GeTeSe (P-3m1) was studied in DFT (LDA), where its calculated E_g equals 0.0 eV.